- tetragonal sodium manganese tin telluride (Na<sub>2</sub>MnSnTe<sub>4</sub>) (space group P-4, No. 81): DFT (PBEsol) highest spin magnetic moment among all atomic sites 4.034 μ_B, median of the energy distribution of optical transitions 2.751 eV, orientationally averaged effective hole mass (harmonic average) 4.397 m_0
- tetragonal NiCu<sub>3</sub>Al intermetallic (space group I4mm, No. 107), under 5 GPa pressure: hybrid DFT (HSE06) volume 11.7 Å³/atom
- tetragonal chromium ruthenium zinc nitride (CrRu<sub>2</sub>ZnN) (space group P4/mmm, No. 123): DFT-LDA (remark: doubtful: it includes the strain energy of another functional's geometry) formation energy from the elements -0.22 eV/atom
- trigonal GeSb<sub>4</sub>S<sub>7</sub> (space group P-3m1, No. 164), +1.5% biaxial strain parallel to (0001), zero out-of-plane strain: rev-vdW-DF2 (remark: doubtful) orientationally averaged effective hole mass (harmonic average) 0.375 m_0
- half-Heusler PtTiGe, (110)-plane biaxial strain: -1.2%: DFT (PBEsol) calculated direct gap E<sub>g</sub>,dir 1.775 eV
- trigonal SrGe<sub>2</sub>Te<sub>3</sub> (space group P-3m1, No. 164): hybrid DFT (HSE06) formation energy from the elements -0.59 eV/atom
- trigonal titanium vanadium tin sulfide (TiVSn<sub>2</sub>S<sub>8</sub>) (space group P-3m1, No. 164): rVV10 K<sub>0</sub> 40 GPa
- monoclinic Bi<sub>2</sub>AgS<sub>3</sub>F (space group P2<sub>1</sub>/m, No. 11): EV93 calculated electronic band gap 0.89 eV
- triclinic palladium platinum silicide (PdPt<sub>3</sub>Si<sub>4</sub>) (space group P-1, No. 2): HISS+SOC density of electronic states g(E) within roughly 0.4 eV on either side of the Fermi level 0.195 states/eV per atom
- tetragonal Cd<sub>2</sub>Na<sub>2</sub>AsP (space group P-4m2, No. 115): hybrid DFT (HSE06) calculated electronic band gap 0.54 eV
- tetragonal yttrium cobalt antimonide (YCo<sub>2</sub>Sb<sub>2</sub>) (space group I4/mmm, No. 139): DFT (r2SCAN) density of electronic states g(E) within roughly 0.2 eV on either side of the Fermi level 0.366 states/eV per atom, spin polarisation near the Fermi level -4.99 %, modulus of rigidity (Hill average) 41.77 GPa, Hill-averaged Young's modulus 111.0 GPa, elastic constant C<sub>11</sub> 156.3 GPa, elastic constant C<sub>12</sub> 76.59 GPa
- tetragonal SnRaLiNaTe<sub>4</sub> (space group I-4, No. 82): TASK electron effective mass m* 0.47 m_0
- hexagonal molybdenum cobalt boride (MoCo<sub>3</sub>B<sub>2</sub>) (space group P6/mmm, No. 191), lattice parameters set to NbCo<sub>3</sub>B<sub>2</sub> values: HSE12s spin polarisation near the Fermi level 19.84 %, highest spin magnetic moment among all atomic sites 1.833 μ_B
- tetragonal tin zinc selenide (Sn<sub>4</sub>ZnSe<sub>5</sub>) (space group I4, No. 79): DFT (PBEsol) calculated direct gap E<sub>g</sub>,dir 0.705 eV
- tetragonal Ti<sub>8</sub>AgPdZn<sub>2</sub> intermetallic (space group I4/mmm, No. 139), +1% axial strain in the [001] direction: DFT (PBEsol) density of electronic states g(E) within roughly 0.4 eV on either side of the Fermi level 0.790 states/eV per atom, strain energy 0.198 meV per atom, uniaxial stress (+ tensile, − compressive) 0.511 GPa
- monoclinic tin lead silicide (Sn<sub>2</sub>Pb<sub>7</sub>Si) (space group Cm, No. 8): SCAN+rVV10 density of electronic states g(E) within roughly 0.2 eV on either side of the Fermi level 0.193 states/eV per atom